{"compound": "reduced-density amorphous InGaZnO4 (ρ = 5.53 g cm⁻³)", "system": "O atom (bonded to 2 In and 2 Ga; 3.35 Å from the defect) at an O vacancy with one H 2.2 Å away (charge -1; as H on metal; the missing O was bonded to 2 In and 1 Ga; the metals nearest to the vacant site are In at 1.4 Å, In at 1.9 Å, Ga at 2.9 Å, Zn at 3.0 Å and Ga at 3.1 Å)", "method": "HSE06 on r²SCAN geometries", "remark": "such values missed their lab check; a learned potential made the glass; it may ionize in a larger cell; metals trap two of the electrons, and in HSE06 such forms are almost never as stable as charge +1", "¹⁷O NMR quadrupolar coupling parameter C_Q [MHz]": -3.05}
{"compound": "bixbyite In2O3", "space_group": "Ia-3", "system": "interstitial Ni, charge +4, no free-carrier scattering, 1e20 defects/cm³, 300 K, relaxation-time approximation", "method": "PBEsol (partly with r²SCAN force constants) + T-matrix and Boltzmann transport", "remark": "the same calculation in r2SCAN missed its lab check on dopants that give free carriers; the defect's scattering is probably a little low", "phonon frequency at 50% thermal conductivity accumulation [THz]": 1.1, "phonon MFP Λ at κ_cum/κ_L = 50% [nm]": 150}
{"compound": "cyclo[C(CH3)(SiI)CHCHCHCH]* → cyclo[C(CH3)(Si)CHCHCHCH]* + I* step on ZrSi2(021) (Si termination, axes c < a < b)", "method": "rev-vdW-DF2", "Si–I distance in the transition state, breaking bond [Å]": 2.93, "transition-state imaginary-mode wavenumber with immobile slab atoms, sign dropped [cm-1]": 27, "q_ads(TS), net Bader charge [e]": -0.40, "ΔZPE‡ (forward) [eV]": 0.00}
{"compound": "theta-Al2O3", "system": "Fe_i center, in the lowest form on its migration path", "method": "hybrid DFT (HSE06)", "remark": "not checked against measurements", "relaxation volume in charge state +1 with the Fermi level at the valence band maximum [Å³]": 12.6, "V_rel (q = +1, E_F = CBM) [Å³]": 19.9}